Calculated properties

CuAgAsO3 (Pc) by GW (G0W0@r²SCAN) -> computed band gap 1.79 eV
copper indium oxide (CuInO2) (C2), lattice parameters set to CuGaO2 values by r²SCAN -> computed band gap 0.00 eV
Sr2Pd4As3 (I-4m2) by r²SCAN -> lattice constant a 4.338 Å, lattice constant c 19.95 Å, density 7.304 g/cm³, mean distance to the nearest neighbour 2.657 Å, shortest distance from Sr to its first shell of neighbours 3.255 Å, longest distance from Sr to its first shell of neighbours 3.503 Å
YZnSn (P63/mmc), biaxially strained by -0.5% in the (0001) plane by HSE06 -> volume 22.4 Å³ per atom
Hf3SSe3Te2 (P3m1) by LDA -> density of states within about 0.2 eV of the Fermi level 0.216 states/eV per atom
ZnN2 (C2/m), lattice parameters set to HgN2 values by r²SCAN+rVV10 -> computed smallest direct gap 0.908 eV
Hf2ZrSiO8 (Pm) by PBEsol -> electron effective mass 1.15 electron masses
NiCo6Al (P4/mmm) by HSE06 -> formation energy -0.28 eV per atom
HfWN (P4/nmm) by HSE06 -> bulk modulus 289 GPa
LaBiS (P4/nmm) by mBEEF -> volume 27.9 Å³ per atom
cobalt(II) metaphosphate (CoP2O6) (P-31m), lattice parameters set to CoAs2O6 values by LAK -> magnetic moment 0.33 μB per atom
ScLaSe3 (P21/m) by HSE06 -> computed band gap 1.67 eV
ScIn2YN4 (Pmm2), lattice parameters set to ScGa2YN4 values by HSE06+BSE -> refractive index at 589 nm with excitons 2.680
SrCa3Pt2Pd (R-3m), ordered R-3m structure with 25% unlike-atom pairs by PBEsol -> computed band gap 0.00 eV
Sc2MnCdC (P4/mmm), lattice parameters set to Sc2MnAuC values by r²SCAN -> computed band gap 0.00 eV
Ge9C7 (P3m1) by rev-vdW-DF2 -> density of states within about 0.4 eV of the Fermi level 0.248 states/eV per atom